Calculated properties

| formula | case | functional | remark | dissociation energy at 0 K [eV] |
|---|---|---|---|---|
| gas-phase dissociation BH(OtBu)⁺ → BH⁺ + OtBu | - | ωB97M-V//ωB97X-D3(BJ) | not checked against measurements | 9.20 |
| PH3⁺ formation by elimination of neutral AlCl2 from gas-phase AlCl2(PH3)⁺ | - | ωB97M-V//ωB97X-D3(BJ) | not checked against measurements | 4.12 |
| the gas-phase dissociation c-C4H2F4⁺ (rearranged) → C4H2F3⁺ (SMILES F[C]1C=CC1(F)F) + F | parent molecule: 3,3,4,4-tetrafluorocyclobutene | ωB97M-V//ωB97X-D3(BJ) | not checked against measurements | 2.33 |
| the gas-phase dissociation RhClBr⁻ → RhCl + Br⁻ | - | ωB97M-V//ωB97X-D3(BJ) | not checked against measurements | 2.69 |
| the gas-phase dissociation SnO(OH)⁻ → SnO + OH⁻ | - | ωB97M-V//ωB97X-D3(BJ) | not checked against measurements | 3.02 |
| gas-phase dissociation Cu(NH2)(acac)⁻ → Cu(NH2) + acac⁻ | acac: acetylacetonato | ωB97M-V//ωB97X-D3(BJ) | not checked against measurements; the double hybrid and the other functionals disagree | 2.01 |
| gas-phase dissociation InBr3(PMe3)⁺ (in loosely held pieces) → InBr2(PMe3)⁺ + Br | - | ωB97M-V//ωB97X-D3(BJ) | not checked against measurements | 0.92 |
| CO⁺ formation by elimination of neutral RhCl from gas-phase RhCl(CO)⁺ | - | ωB97M-V//ωB97X-D3(BJ) | not checked against measurements | 6.81 |
| the gas-phase dissociation GeFBr3⁺ → GeFBr2 + Br⁺ | - | ωB97M-V//ωB97X-D3(BJ) | not checked against measurements | 4.13 |
| the gas-phase dissociation CuCl(thf)⁻ (in loosely held pieces) → CuCl⁻ + THF | thf: tetrahydrofuran | ωB97M-V//ωB97X-D3(BJ) | not checked against measurements | 0.33 |
| anion dissociation (IrH2F2⁻ → IrHF2⁻ + H, gas phase) | - | ωB97M-V//ωB97X-D3(BJ) | not checked against measurements | 2.46 |
| Ti(NH2)3 + Cl⁺ dissociation channel of isolated TiCl(NH2)3⁺ | - | ωB97M-V//ωB97X-D3(BJ) | not checked against measurements | 8.67 |
| gas-phase dissociation MeCpH⁺ → MeCp + H⁺ | parent molecule: 1-methylcyclopentadiene | ωB97M-V//ωB97X-D3(BJ) | not checked against measurements | 8.99 |
| gas-phase dissociation MoCp2Br2⁻ (in loosely held pieces) → MoCp2Br⁻ + Br | - | ωB97M-V//ωB97X-D3(BJ) | not checked against measurements | 3.03 |
| gas-phase dissociation CF3CH2CH3⁺ → CF3CH2⁺ (rearranged) + CH3 | parent molecule: 1,1,1-trifluoropropane | ωB97M-V//ωB97X-D3(BJ) | not checked against measurements | 1.36 |
| the gas-phase dissociation Ti(SH)⁻ → Ti + SH⁻ | - | ωB97M-V//ωB97X-D3(BJ) | not checked against measurements; a ground state's spin is unsure | 1.91 |
| removal of one neutral chlorine atom from NbCl3⁺ in vacuum to leave NbCl2⁺ | - | ωB97M-V//ωB97X-D3(BJ) | not checked against measurements | 4.24 |
| the gas-phase dissociation NiCl2(NHMe2)⁺ (in loosely held pieces) → NiCl2 + HNMe2⁺ | - | ωB97M-V//ωB97X-D3(BJ) | not checked against measurements; a ground state's spin is unsure | 0.26 |
| the gas-phase dissociation HfCl3(NHtBu)⁻ → HfCl2(NHtBu)⁻ + Cl | - | ωB97M-V//ωB97X-D3(BJ) | not checked against measurements | 5.07 |
| gas-phase dissociation Zr(NHMe)(OMe)3⁺ → Zr(OMe)3 + NHMe⁺ (rearranged) | - | ωB97M-V//ωB97X-D3(BJ) | not checked against measurements | 2.29 |
| anion dissociation (SnOCl⁻ → SnO⁻ + Cl, gas phase) | - | ωB97M-V//ωB97X-D3(BJ) | not checked against measurements | 4.53 |
| gas-phase dissociation IrCp2⁻ → IrCp + Cp⁻ | - | ωB97M-V//ωB97X-D3(BJ) | not checked against measurements | 3.17 |
| gas-phase dissociation InMe2(GeH3)⁻ → InMe2⁻ + GeH3 | - | ωB97M-V//ωB97X-D3(BJ) | not checked against measurements | 2.09 |
| gas-phase dissociation YMe2⁺ → YMe⁺ + CH3 | - | ωB97M-V//ωB97X-D3(BJ) | not checked against measurements | 2.82 |